Calculated properties

YAgGe (P63/mmc) by DFT (LDA) -> DOS within ~0.4 eV of E_F 0.384 states/eV per atom
tetragonal Pt4CoNi (P4/nmm, #129) by PET-OMat-S (machine-learned potential) -> volume 14 A^3/atom
Mn2NiPdAl4 (Pmmm), 1 + 1 superlattice by MACE-MPA-0 (machine-learned potential) -> volume 13 A^3/atom
tetragonal ZrTiPt2Ni2Cd2 (P-4m2, #115), 2 + 2 superlattice by DFT-PBEsol -> DOS within ~0.4 eV of E_F 0.741 states/eV per atom